When the (01-18) surface of InAlAs2 in R3m (ending in As over InAlAs and, on the other side, ending in InAlAs over As) is calculated with r²SCAN+rVV10, the average surface energy is 0.79 J/m² and the half the trace of the mean surface stress tensor (tensile positive) is 0.6 N/m. We ran DFT (r2SCAN) on a (110)-oriented Ca2 Fe7 O11 surface in C2/m (terminated by O (out of FeO2), with Fe beneath and, on the other side, O-terminated, with FeO (out of FeO2) and O beneath) and found that its average surface energy is 1.21 J/m² and its half the trace of the mean surface stress tensor (tensile positive) is 1.2 N/m. We ran DFT (r2SCAN) on a (0001)-oriented AlB2-type BaGa2 surface (Ba-terminated, with 2 Ga beneath and, on the other side, terminated by 2 Ga, with Ba beneath) and found that its average surface energy is 0.97 J/m² and its half the trace of the mean surface stress tensor (tensile positive) is 0.1 N/m. When a (21-30)-oriented Ba5 Mg18 Si13 surface in P-62m (BaMg-terminated, with MgSi beneath and, on the other side, BaSi-terminated, with BaMg beneath) is calculated with DFT (r2SCAN), the average surface energy is 0.88 J/m² and the half the trace of the mean surface stress tensor (tensile positive) is 0.6 N/m. We ran DFT (r2SCAN) on a (011)-oriented Al1 Fe1 Mn2 surface in Imm2 (Mn-terminated, with Mn and Fe beneath and, on the other side, Al-terminated, with Fe beneath) and found that its average surface energy is 2.15 J/m² and its half the trace of the mean surface stress tensor (tensile positive) is 1.0 N/m. We ran r²SCAN+rVV10 on a (103)-oriented Ag3 Ga2 In1 Se6 surface in I-4 (terminated by 3 Ag, with Se beneath and, on the other side, terminated by 3 Se, with In2Ga beneath) and found that its average surface energy is 0.48 J/m² and its half the trace of the mean surface stress tensor (tensile positive) is 0.1 N/m. We ran DFT (r2SCAN) on the (101) surface of SmCo2In in Pmma (ending in Sm over Co and, on the other side, ending in Co over In) and found that its average surface energy is 1.39 J/m² and its half the trace of the mean surface stress tensor (tensile positive) is 1.7 N/m. When a (101)-oriented Ag2 O7 Te2 surface in Imma (terminated by 2 O, with 2 O and AgTe3 beneath and, on the other side, terminated by 2 O, with O beneath) is calculated with DFT (r2SCAN), the average surface energy is 1.03 J/m² and the half the trace of the mean surface stress tensor (tensile positive) is 1.6 N/m. We ran DFT (r2SCAN) on a (10-10)-oriented Ca1 Ga2 Pt3 surface in P6/mmm (terminated by a half-occupied layer of Ga, with 2 Pt beneath and, on the other side, terminated by a half-occupied layer of Ga, with CaPt beneath) and found that its average surface energy is 1.46 J/m² and its half the trace of the mean surface stress tensor (tensile positive) is 1.4 N/m. We ran DFT (r2SCAN) on a (11-20)-oriented Ba1 O4 Sn3 surface in P-62c (Sn-terminated, with Sn and 2 O beneath and, on the other side, BaO-terminated, with Sn beneath) and found that its average surface energy is 0.45 J/m², its E_CBM − ESS (lowest unoccupied surface state) is 0.49 eV and its half the trace of the mean surface stress tensor (tensile positive) is -0.1 N/m. We ran DFT (r2SCAN) on a (10-10)-oriented ordered ScPt2Ga0.5Al0.5 surface in P-3m1 (ScPt2-terminated, with ScPt2 beneath and, on the other side, GaAl-terminated, with ScPt2 beneath) and found that its average surface energy is 1.68 J/m² and its half the trace of the mean surface stress tensor (tensile positive) is 0.5 N/m. We ran DFT (r2SCAN) on a (111)-oriented half-Heusler MgCuBi surface (terminated by a half-occupied layer of Mg, with Bi beneath and, on the other side, terminated by a half-occupied layer of Mg, with Cu beneath) and found that its average surface energy is 0.82 J/m² and its half the trace of the mean surface stress tensor (tensile positive) is 0.1 N/m. We ran DFT (r2SCAN) on a (101)-oriented Al1 Fe4 Si3 surface in P4/mmm (terminated by a half-occupied layer of Fe, with 2 Si, 2 Fe and AlSi beneath and, on the other side, terminated by a half-occupied layer of Fe, with AlSi, 2 Fe and 2 Si beneath) and found that its average surface energy is 2.89 J/m² and its half the trace of the mean surface stress tensor (tensile positive) is 2.7 N/m. We ran DFT (r2SCAN) on the (001) surface of AgV3O8 in P21/m (ending in O over V and, on the other side, ending in Ag over O) and found that its average surface energy is 0.54 J/m² and its half the trace of the mean surface stress tensor (tensile positive) is -0.4 N/m. When a (111)-oriented Ga3 Rh1 surface in P4_2/mnm (Ga-terminated, with 2 Ga beneath and, on the other side, terminated by 2 Ga, with Rh beneath) is calculated with DFT (r2SCAN), the average surface energy is 0.91 J/m² and the half the trace of the mean surface stress tensor (tensile positive) is 1.4 N/m. We ran r²SCAN+rVV10 on a (100)-oriented m-tantalum trisulfide surface (S-terminated, with S, Ta, 2 S and S beneath and, on the other side, S-terminated, with S, Ta, S, S, S, S and Ta beneath) and found that its average surface energy is 0.46 J/m² and its half the trace of the mean surface stress tensor (tensile positive) is 0.2 N/m. When a (001)-oriented Cu1 Hf1 S4 Y1 surface in Imma (Cu-terminated, with 2 S beneath and, on the other side, Hf2S4-terminated, with Cu beneath) is calculated with DFT (r2SCAN), the average surface energy is 0.66 J/m², the occupied surface-state energy relative to the VBM is 0.33 eV and the half the trace of the mean surface stress tensor (tensile positive) is -0.6 N/m. When a (111)-oriented Ga1 Pd1 surface in P2_13 (Ga-terminated, with Pd beneath and, on the other side, terminated by 3 Pd, with 3 Ga beneath) is calculated with DFT (r2SCAN), the average surface energy is 1.37 J/m² and the half the trace of the mean surface stress tensor (tensile positive) is 0.8 N/m. When a (130)-oriented Co1 Fe5 surface in Cmmm (terminated by a half-occupied layer of Fe, with Fe2Co beneath) is calculated with DFT (r2SCAN), the average surface energy is 2.74 J/m² and the half the trace of the mean surface stress tensor (tensile positive) is 2.2 N/m. We ran DFT (r2SCAN) on a (0001)-oriented Al1 C1 Ti2 surface in R3m (Al-terminated, with Ti beneath and, on the other side, Ti-terminated, with C beneath) and found that its average surface energy is 2.08 J/m² and its half the trace of the mean surface stress tensor (tensile positive) is 1.7 N/m. When a (20-1)-oriented Ca3 Mg1 Ni2 surface in C2/m (terminated by a half-occupied layer of Ca, with Mg beneath and, on the other side, terminated by a half-occupied layer of Ca, with CaNi beneath) is calculated with r²SCAN+rVV10, the average surface energy is 0.70 J/m² and the half the trace of the mean surface stress tensor (tensile positive) is 0.4 N/m. When a (11-20)-oriented C1 Cr1 Hf1 surface in P-62m (terminated by a half-occupied layer of Cr, with 2 Cr beneath and, on the other side, terminated by a half-occupied layer of Cr, with 2 Hf beneath) is calculated with DFT (r2SCAN), the average surface energy is 2.24 J/m² and the half the trace of the mean surface stress tensor (tensile positive) is 4.0 N/m. When a (111)-oriented Pb1 Te2 surface in Pa-3 (terminated by a half-occupied layer of Pb, with Te beneath) is calculated with r²SCAN+rVV10, the average surface energy is 0.38 J/m², the E_CBM − ESS (lowest unoccupied surface state) is 0.12 eV and the half the trace of the mean surface stress tensor (tensile positive) is 0.4 N/m. When a (001)-oriented Al1 Co6 Fe5 surface in Immm (Fe2Co2-terminated, with Fe2Co2 beneath and, on the other side, FeCo2Al-terminated, with Fe2Co2 beneath) is calculated with DFT (r2SCAN), the average surface energy is 2.56 J/m² and the half the trace of the mean surface stress tensor (tensile positive) is 2.3 N/m. We ran DFT (r2SCAN) on a (0001)-oriented As1 Rh1 Sc1 surface in P-62m (Sc3As-terminated, with Rh3As2 beneath and, on the other side, Rh3As2-terminated, with Sc3As beneath) and found that its average surface energy is 1.82 J/m² and its half the trace of the mean surface stress tensor (tensile positive) is 1.7 N/m. When a (100)-oriented Pd5 Se1 Zn1 surface in P4/mmm (Pd3Se-terminated, with Pd2Zn beneath and, on the other side, Pd2Zn-terminated, with Pd3Se beneath) is calculated with DFT (r2SCAN), the average surface energy is 1.26 J/m² and the half the trace of the mean surface stress tensor (tensile positive) is 1.3 N/m. When a (110)-oriented ordered InAs0.75P0.25 surface in P-43m (In2AsP-terminated, with In2As2 beneath and, on the other side, In2As2-terminated, with In2AsP beneath) is calculated with r²SCAN+rVV10, the average surface energy is 0.72 J/m² and the half the trace of the mean surface stress tensor (tensile positive) is 0.5 N/m. We ran DFT (r2SCAN) on the (101) surface of HgBeS2 in I-42d (ending in half a plane of S over Hg) and found that its average surface energy is 0.61 J/m², its occupied surface-state energy relative to the VBM is 0.66 eV and its half the trace of the mean surface stress tensor (tensile positive) is -0.2 N/m. We ran DFT (r2SCAN) on the (010) surface of ε-Ag3Sn in Pmmn (ending in AgSn over 2 Ag and, on the other side, ending in 2 Ag over AgSn) and found that its average surface energy is 0.82 J/m² and its half the trace of the mean surface stress tensor (tensile positive) is 0.7 N/m. We ran DFT (r2SCAN) on a (001)-oriented Eu1 P2 Rh2 surface in I4/mmm (Eu-terminated, with P beneath and, on the other side, P-terminated, with 2 Rh beneath) and found that its average surface energy is 0.97 J/m² and its half the trace of the mean surface stress tensor (tensile positive) is 1.8 N/m. When a (101)-oriented Al8 Gd1 Mn4 surface in I4/mmm (GdMn2Al2-terminated, with Al beneath and, on the other side, Al-terminated, with Al and Mn2Al2 beneath) is calculated with DFT (r2SCAN), the average surface energy is 1.59 J/m² and the half the trace of the mean surface stress tensor (tensile positive) is 0.0 N/m. We ran DFT (r2SCAN) on the (001) surface of LaPd2Si2 in I4/mmm (ending in La over Si and, on the other side, ending in Si over 2 Pd) and found that its average surface energy is 1.51 J/m² and its half the trace of the mean surface stress tensor (tensile positive) is 0.6 N/m.